Simulation summary

We ran rev-vdW-DF2//r2SCAN+rVV10 on the etch step *InCl + HCl(g) → *InCl-Cl + H (on 1 As) (HCl splitting its H-Cl bond; once the site has reacted with 1 HCl) on bare In0.5Ga0.5As(110) (1.46 nm² cell) (remark: not checked against measurements; a higher saddle may lie on the way; the alloy is an ordered stand-in; the saddle covers only a later part of the step) and found that its barrier height ΔE‡ above the adsorbed pre-reaction complex is 0.20 eV and its transition-state energy relative to the separated reactants is -0.39 eV. When an ordered monolayer of the thiol C4H10S (R-SH → RS* + ½ H2, R = butyl) on bare Cu(110) (3.72 molecules per nm², 1 per cell) is calculated with BEEF-vdW on rev-vdW-DF2 geometries (remark: not checked against measurements; without the metal adatoms that real thiolates bind; a thicker slab binds a little more weakly), the SAM formation energy per molecule vs the unfunctionalized surface and gas-phase precursor (negative if exothermic) is -1.20 eV.